Simulation summary

With PBEsol ΔSCF on r2SCAN+rVV10 geometries, we obtain for a Zn atom (in C2H5Zn; bonded to C, and to 3 N and Si of the surface) of reacted ZnEt2 (split into C2H5Zn (on N and Si) and C2H5 (on Si)) on adsorbate-free β-Si3N4(0001) (coverage = 0.67/nm2) (remark: its lab check passed, but had no case like this; the surface is metastable, as it has a lower form; its calibration, in a metal, may not carry over; other products may be lower; less sure, as electrons probably drifted into a level that the hole pulls down) a Zn 2p3/2 core ionization energy (relative to the vacuum level of the surface with no adsorbate, calibrated using one experimental peak) of 1028.36 eV.
With DFT-PBEsol, we obtain for the band of the O-H stretch of weakly hydrogen-bonded OH bonded to Si (2 modes per cell) at the reacting site after the step O-H* + SiPh(OMe)3 → O-SiPh(OMe)2* + MeOH on α-cristobalite SiO2(101) slab bearing 4.9 single silanols (≡Si-OH) per square nanometer of surface (1.6 nm² supercell) (remark: not checked against measurements; the product may have lower forms) a per-cell infrared absorption intensity for light polarized normal to the surface of 6.6 km/mol.
With transition-state theory on optB88-vdW//r2SCAN+rVV10, we obtain for the reaction [C4H12NSi]* + Mo(MeCp)(CO)2(NO) → [C4H12NSi]Mo(MeCp)(CO)(NO)* + CO (Mo(MeCp)(CO)2(NO) = dicarbonyl(methylcyclopentadienyl)(nitrosyl)molybdenum) at a full inhibitor layer of bis(dimethylamino)dimethylsilane (bound by SiMe2(NMe2)2 + H* → SiC4H12N* + C2H7N; 1.8 per nm²) on a-Al2O3 slab with 7.2 surface OH per nm² (1.11 nm² supercell, gas pressure 10 Pa) (remark: not checked against measurements; one patch of a glass that a learned potential made; the slab has a lower form; with estimated vibrations) an Arrhenius activation energy for desorption of the gaseous product at 250 °C of 0.15 eV and a common logarithm of k_des in s⁻¹ for the volatile product at 250 °C of 12.4.
Calculations on the reaction Ru(cymene)(tmm)* → Ru(CH2C(CH)CH2)(cymene)* + H* on Ru(0001) (cymene: p-cymene, tmm: trimethylenemethane) with optB88-vdW//rev-vdW-DF2 (remark: the same calculation in rev-vdW-DF2 missed its lab check; the path may rise further; only an estimate, as no saddle converged) yield an intrinsic activation energy of the surface step, from the adsorbed reactant of 0.54 eV and an Ea,app (from the gas-phase reactant) of -1.19 eV.
Calculations on Ba-substituted perovskite SrTiO3 (3 Ba on Sr sites per 8 formula units) (one fully relaxed SQS supercell, Cm symmetry, apc ≤ bpc ≤ cpc) with DFT (LDA) (remark: the same calculation in r2SCAN+rVV10 missed its lab check; the cell is polar, so this may be a frozen ferroelectric's response; omits the quantum motion that keeps real SrTiO3 non-polar) yield a soft-mode frequency along the a axis of 72 cm^-1, a soft phonon frequency for polarization along b of 80 cm^-1, a soft-mode wavenumber along c of 80 cm^-1, a fraction of the a-axis ionic permittivity due to the soft mode of 0.25, a soft-mode share of the b-axis lattice permittivity of 0.44 and a Δε_soft/ε_ion along c of 0.44.
Calculations on a N–Au defect pair (N_{Si}–Au_{Si}) in diamond cubic Si (#227) (charge 0, spin 1, about C3v symmetry, nucleus: Si with 3 Si at 2.34 Å and 1 Au at 2.41 Å, 2.41 Å from the atom with the most spin, mean of 3 alike) with DFT-HSE06 (remark: the ground state is unsure; the isotropic part lacks core polarization) yield a ²⁹Si isotropic hyperfine coupling constant of -50.4 MHz and an anisotropic part b of the silicon-29 hyperfine interaction (where A∥ = a + 2b) of -15.5 MHz.
Calculations on the reaction Si-Si + H2O → Si-OH + H-Si of one molecule with one Si-Si bond in amorphous SiO_x (x = 1.75) in a supercell of composition Si40O70 (at one 2.32 Å bond picked for a low transition state and as typical, with the attacked Si bonded to 3 O and 1 Si, and the leaving Si to 3 O and 1 Si at angles of 103°, 111° and 119° to the bond) with r2SCAN+rVV10 (remark: not checked against measurements; the glass is a bond-switching model) yield a pre-reactive complex energy relative to the separated reactants (free molecule and empty glass) of -0.52 eV.
Calculations on interstitial H in amorphous In-Ga-Zn oxide (In:Ga:Zn = 5:1:6) (162-atom sample no. 7, Fermi level at the conduction band minimum, against ½H2) with HISS (remark: a learned potential made the glass; the activation energy is too high, to judge by measurements) yield an E_f + Em (lowest formation energy, long-range migration barrier), q = +1 of 0.33 eV.
With ωB97X-D3(BJ), we obtain for gaseous TaF4(OH)⁻ (doublet, anion of: tetrafluoro(hydroxo)tantalum) a θ_max(F–Ta–O) of 118 deg.
Calculations on an O atom (bonded to 3 In; 3.33 Å from the defect) at an O vacancy holding two H (charge 0; as two H on metals; the missing O was bonded to 2 In, 1 Ga and 1 Zn; nearest metals In at 1.8 Å, Ga at 2.1 Å, Zn at 2.4 Å, In at 2.4 Å and In at 3.4 Å) in amorphous In-Ga-Zn oxide (In:Ga:Zn = 2:3:1) with DFT-r2SCAN (remark: not checked against measurements; a learned potential made the glass; with the core hole its sign may differ) yield an O 1s binding energy shift in the initial-state approximation, relative to the O mean in the pristine film of -0.81 eV and an initial-state O 1s core-level binding energy shift relative to the same atom in the defect-free structure of -0.07 eV.
With r2SCAN+rVV10//rev-vdW-DF2, we obtain for the reaction MoO(NH3)Cl* → MoO(NH2)Cl* + H* on Mo/N-terminated β-Mo2N(001) (remark: this method puts whole depositions too far uphill) a reaction energy for separately adsorbed reactants and products of -0.50 eV.
Calculations on the reaction O-H* + MoOF4 → O-MoF4(OH)* on TiN(111) covered by a complete O layer continuing the N sublattice, with H on one third of the O atoms (0.93 nm² supercell, gas pressure 10 Pa) with transition-state theory on rev-vdW-DF2//r2SCAN+rVV10 (remark: this method missed its lab check on sticking probabilities; crowded by its periodic images; the adsorbed molecule is an ion; the product can fall back, so it assumes a further step that takes 1 s) yield a log10 of net reaction events per site per second at 150 °C, disregarding competing reactions of -5.1, a log10 of net reaction events per site per second at 250 °C, disregarding competing reactions of -4.7, a log10 of net reaction events per site per second at 350 °C, disregarding competing reactions of -6.0 and a log10 of net reaction events per site per second at 450 °C, disregarding competing reactions of -7.0.
With RPBE on rescaled rev-vdW-DF2 geometries, we obtain for a substitutional chlorine impurity on a host site 4.5 Å below the stepped (211) face of rhodium (remark: the same calculation in rev-vdW-DF2 missed its lab check on pure metals) a substitution energy ΔE_sub (Cl source: HCl gas minus 0.5 H2, Rh sink: solid Rh) of 3.97 eV.
Calculations on fcc Cu symmetric tilt Σ5 (310)/[001] GB with Zr solute (solute coverage of one atom per 0.81 nm²) with DFT-PBEsol (remark: the same calculation in r2SCAN missed its lab check) yield a solute segregation energy to the lowest-energy site from a substitutional site in bulk Cu (negative if bound) of -1.69 eV.
Calculations on a short-circuited metal-insulator-metal stack (metal: Pt(111), insulator: wurtzite Al0.67Sc0.33N(0001)) (8 cation planes thick, ordered alloy with zigzag chains of the rarer cation, fcc Pt strained to fit the film, abrupt single-domain model, with 1/3 H added for each outermost cation at its top interface, polarized toward the top interface) with LDA on r2SCAN+rVV10 geometries (remark: not checked against measurements) yield an E⊥ in the film (normal to the film plane, negative if opposing P) of 1.3 MV/cm.
With DFT-HSE06, we obtain for oxygen vacancy near the a-SiO2/a-InGaZnO4 interface (model 2) (6.6 Å from interface 1 in a-InGaZnO4, coordinated by 3 Ga and 1 In) (remark: one site in one model; a metastable level; the glass itself may hold the carrier; this method missed its lab check) a +1/0 CTL referenced to the VBM of amorphous InGaZnO4 of 1.98 eV, an Ec − E(+1/0), amorphous InGaZnO4 of 0.65 eV, a +1/0 CTL referenced to the VBM of amorphous SiO2 of 3.42 eV and an Ec − E(+1/0), amorphous SiO2 of 4.05 eV.
With PBEsol on r2SCAN geometries, we obtain for Cd_Zn at the (111) intrinsic stacking fault in ZnTe (#216) (charge state 0) (remark: not checked against measurements) a segregation energy at the site closest to the fault plane (negative = bound) of -0.020 eV.
With r2SCAN+rVV10, we obtain for the reaction P-O + H2 → P-H + H-O of one molecule with one P-O bond in phosphosilicate glass (PSG) with P:Si = 1:8 (Si32P4O74 model) (attack at P 4-fold coordinated by O, leaving O linked to 1 P and 1 Si with a 147° bond angle, one 1.58 Å bond chosen for low product energy) (remark: the glass is a bond-switching model) a zero-point energy correction to the pre-reaction complex energy (relative to the free gas and the empty glass) of 0.10 eV and a ΔZPE of reaction (vs. free molecule + bare glass) of 0.27 eV.
Calculations on the aqueous cleavage of the Si-O bond of Si(OH)3-OH by HCl (3 further explicit waters, etchant at 1 mol/L, its parts already together, associative path) with r2SCAN-D4/SMD//B3LYP-D4 (remark: this method missed its lab check) yield a ΔG of the reactant complex vs. separated reactants (25 °C) of 9.8 kJ/mol, a G_rel of the 1st TS (Si–Cl formation with 2-fold H transfer, 25 °C, separated reactants as reference) of 57.4 kJ/mol, a free energy of the adduct intermediate relative to the isolated reactants at 25 °C of 57.1 kJ/mol, a ΔG of TS2 vs. separated reactants (Si–O cleavage, 25 °C) of 80.1 kJ/mol and a Gibbs free energy of the product complex relative to the separated reactants at 25 °C of 43.5 kJ/mol.
Calculations on Er on Ge's site in zinc-blende GeSi (F-43m) with DFT-HSE06 (remark: not checked against measurements) yield a most positive thermodynamically stable charge state of 1 e and a lower end of the stable charge-state range of -1 e.
With harmonic transition-state theory on optB88-vdW//rev-vdW-DF2, we obtain for the reaction CH3OH* → CH2OH* + H* on Mo(110) precovered with 1.7 PhEt per nm² (1.75 nm² cell, PhEt: ethylbenzene) (remark: the same calculation in rev-vdW-DF2 missed its lab check on clean surfaces' barriers; the search may have missed a lower arrangement of the layer) a log₁₀ of the forward rate constant kf (s⁻¹) at 200 °C of 6.1, a log₁₀ of the forward rate constant kf (s⁻¹) at 300 °C of 7.1, a log₁₀ of the forward rate constant kf (s⁻¹) at 400 °C of 7.8 and a log10(k_rev/s⁻¹) at 300 °C, per site at unit coverages of 2.0.
Calculations on a Zn atom (bonded to 4 O at 1.90 to 2.10 Å) in amorphous InGaZnO4 (defect-free, quenched sample 3) with DFT-r2SCAN (remark: such values missed their lab check; a learned potential made the glass) yield a C_Q (e²qQ/h) of ⁶⁷Zn of -21.2 MHz and an asymmetry parameter of the nuclear quadrupole interaction of 0.66.
With DFT-r2SCAN, we obtain for a Ga atom (bonded to 4 O at 1.80 to 1.89 Å) in a-In–Ga–Zn–O with cation ratio In:Ga:Zn = 4:1:1 (pristine structure from quench run 1) (remark: such values missed their lab check; a learned potential made the glass) a C_Q(⁷¹Ga) of 20.1 MHz and an asymmetry parameter of the nuclear quadrupole interaction of 0.68.
Calculations on the transition state of the gas-phase ligand exchange Ir(acac)(CO)2 + BCl3 → IrCl(CO)2 + BCl2OC(CH3)(CHC(CH3)(O)) (singlet path, step 2 of 2; acac: acetylacetonate) with ωB97X-D3(BJ) yield a B-O bond distance (bond that forms during the reaction) of 1.38 angstrom and a Mayer bond order for the boron–oxygen bond established in the course of the reaction of 1.24.
Calculations on the gas-phase dissociative ionization e⁻ + PO2Cl → POCl⁺ + O + 2 e⁻ with B2GP-PLYP-D3(BJ)//ωB97X-D3(BJ) (remark: not checked against measurements) yield a thermochemical threshold at 0 K of 15.78 eV.
Calculations on the ligand transfer F* + Hacac → acac* + HF, which hands acac to a top Hf atom (originally bonded to 6 F) on amorphous HfF4 (1.39 nm² cell) with ωB97M-V//r2SCAN+rVV10 (remark: not checked against measurements; one site of one small amorphous model) yield an adsorption energy before reaction (negative if bound) of -1.82 eV, an E_rxn, isolated reactants to isolated products of -0.90 eV, a reaction energy from the separated reactants to the adsorbed products, before desorption of -1.24 eV, an energy change on desorption of the gaseous product of 0.35 eV and a ΔE (separated reactants → separated products, most stable surface structure found) of -1.00 eV.
Calculations on the gas-phase dissociative ionization e⁻ + Nb(NEt2) → Nb + NEt2⁺ (rearranged) + 2 e⁻ with r2SCAN-D4//ωB97X-D3(BJ) (remark: not checked against measurements) yield a thermochemical threshold at 0 K of 8.55 eV.
With LAK on r2SCAN geometries, we obtain for an O atom (bonded to 4 In at 2.10 to 2.53 Å) in In2O3 (amorphous) (pristine structure from quench run 1) (remark: such values missed their lab check; a learned potential made the glass) a NQCC C_Q for ¹⁷O of 4.32 MHz.
With optB88-vdW//rev-vdW-DF2, we obtain for O2* → 2 O* on acac-precovered Ir(111) (1.9 acac/nm²) (1.61 nm² cell, acac: acetylacetonate) (remark: the same calculation in rev-vdW-DF2 missed its lab check on clean surfaces' barriers; the barrier may be too high, as the path starts above the reactants' lowest state; the clean surface's cell may differ in width) a transition-state energy relative to that on the clean surface, both referenced to the gas phase of -0.11 eV.
Calculations on the gas-phase dissociative electron attachment e⁻ + GeMeEt → GeMe⁻ + C2H5 with PBE0-D3(BJ)//ωB97X-D3(BJ) (remark: not checked against measurements) yield a thermochemical threshold at 0 K of 1.63 eV.
Calculations on wurtzite Zn0.67Mg0.33O with Li on 8.33% of the cation sites and compensating vacancies on 4.17% of the O sites (0 GPa, Zn28Mg16Li4O46 quasirandom supercell, single configuration, one polar domain) with DFT-r2SCAN (remark: the same calculation in r2SCAN+rVV10 missed its lab check) yield a piezoelectric strain coefficient d33 of 16.3 pm/V, a piezoelectric strain coefficient d31 of -7.1 pm/V, a piezoelectric strain coefficient d15 of -10.6 pm/V and an effective thin-film piezoelectric constant d33,f, clamped in plane, along c of 8.53 pm/V.
With ωB97X-D3(BJ), we obtain for the product complex of the gas-phase abstraction IrF6 + SiH3 → IrF5 + SiH3F (triplet) an entropy difference ΔS vs. free reactants (298 K, 1 bar) of -127.0 J/(mol K), a Hirshfeld charge of the first reactant fragment of -0.30 e and a net spin population on the first reactant fragment of 2.00.